{"compound": "intermediate in the aqueous cleavage of the Ge-Ge bond of Ge(OGeH3)(GeH3)2-GeH3 (a cluster model of germanium under its native oxide) by F⁻", "system": "3 further explicit waters, etchant at 1 mol/L, direct path with no adduct; at this point: with the bond broken and a new group on the center", "method": "B3LYP-D4/C-PCM", "Ge-Ge distance (bond to the leaving group) [Å]": 4.065, "Ge-F distance (new bond) [Å]": 1.828, "angle between the new bond and the bond to the leaving group [degrees]": 161}
{"compound": "second transition state in the aqueous oxidation of the Ge-Ge bond of Ge(OH)F2-GeH3 (a cluster model of germanium) by HO2⁻", "system": "3 further explicit waters, etchant at 1 mol/L, multistep oxidation; at this point: Ge-O forms and O-O breaks", "method": "B3LYP-D4/C-PCM", "Ge-Ge distance (bond to the leaving group) [Å]": 3.423, "magnitude of the imaginary frequency [cm-1]": 470, "Ge-O distance (forming bond) [Å]": 2.141, "angle between the forming bond and the bond to the leaving group [degrees]": 29}
{"compound": "third transition state in the aqueous cleavage of the Ge-Ge bond of Ge(GeH3)(OH)F-GeH3 (a cluster model of germanium) by water", "system": "3 further explicit waters, in pure water, associative path; at this point: H transfer", "method": "B3LYP-D4/C-PCM", "Ge-Ge distance (bond to the leaving group) [Å]": 4.304, "magnitude of the imaginary frequency [cm-1]": 896}
{"compound": "second transition state in the aqueous cleavage of the Ge-Ge bond of Ge(GeH3)(OH)2-GeH3 (a cluster model of germanium) by water", "system": "4 further explicit waters, in pure water, associative path; at this point: Ge-Ge breaks", "method": "B3LYP-D4/C-PCM", "Ge-Ge distance (bond to the leaving group) [Å]": 3.367, "magnitude of the imaginary frequency [cm-1]": 87}